Computed values

Q: What does DD-PBE0 on HSE06 geometries give for Y on the Hf site (Y_Hf) in m-HfO2 (charge 0, spin 1/2, about C1 symmetry, nucleus: Hf with 7 O at 2.04 to 2.22 Å, 2.14 Å from the atom with the most spin, mean of 2 alike) (remark: a lower, rearranged state exists; the isotropic part lacks core polarization)?
A: The isotropic hyperfine coupling constant of ¹⁷⁷Hf is -17.2 MHz and the b(¹⁷⁷Hf) in A∥ = a + 2b is -0.69 MHz.